Calculated properties

crystal, case, method, remark, result
decomposition of surface-bound Ni(CO)4 to surface-bound Ni(CO)3 and CO on aluminum-terminated NiAl(100), -, harmonic transition-state theory on r²SCAN+rVV10//rev-vdW-DF2, "the same calculation in rev-vdW-DF2 missed its lab check on barriers; it probably has a faster way to split; no saddle, as the path falls straight to the products", log10 k_fwd (s⁻¹) at 200 °C 12.6; log10 k_fwd (s⁻¹) at 300 °C 12.7; log10 k_fwd (s⁻¹) at 400 °C 12.8; log10 of the reverse reaction rate per site in s⁻¹ at unit coverages and 300 °C 2.7; log10 of the reaction probability per gas-surface collision at 300 °C 0.0
the reaction cyclo[CH2CH2CH2CHCH]* → cyclo[CH2CH2CHCHCH]* + H* on Al/Ru-terminated RuAl(110), -, harmonic transition-state theory on optB88-vdW//rev-vdW-DF2, the same calculation in rev-vdW-DF2 missed its lab check on barriers, log10 k_fwd (s⁻¹) at 200 °C 10.0; log10 k_fwd (s⁻¹) at 300 °C 10.6; log10 k_fwd (s⁻¹) at 400 °C 11.0; log10 of the reverse reaction rate per site in s⁻¹ at unit coverages and 300 °C 8.0; log10 of the reaction probability per gas-surface collision at 300 °C 0.0
elementary step HCOOH* ⟶ COOH* + H* on a Rh(211) surface precovered with hexafluoroacetylacetonate at 1.7 nm⁻², "1.78 nm² cell, hfac: hexafluoroacetylacetonate", harmonic transition-state theory on optB88-vdW//rev-vdW-DF2, the same calculation in rev-vdW-DF2 missed its lab check on clean surfaces' barriers; the layer has a lower arrangement that the search missed; the search may have missed a lower arrangement of the layer; the saddle is mainly another motion than the bond's breaking, log10 k_fwd (s⁻¹) at 200 °C 7.7; log10 k_fwd (s⁻¹) at 300 °C 8.6; log10 k_fwd (s⁻¹) at 400 °C 9.2; log10 of the reverse reaction rate per site in s⁻¹ at unit coverages and 300 °C 3.0
reaction Ir(EtCp)(cod)* → Ir(cod)* + (EtCp)* on Ir(111) precovered with 3.7 CO per nm², "1.61 nm² cell, cod: 1,5-cyclooctadiene", harmonic transition-state theory on r²SCAN+rVV10//rev-vdW-DF2, "the same calculation in rev-vdW-DF2 missed its lab check on clean surfaces' barriers; the barrier may be too high, as the path starts above the reactants' lowest state; DFT didn't follow the whole path; may be too fast, as any rise to the separated fragments isn't counted", log10 k_fwd (s⁻¹) at 200 °C 0.5; log10 k_fwd (s⁻¹) at 300 °C 2.7; log10 k_fwd (s⁻¹) at 400 °C 4.3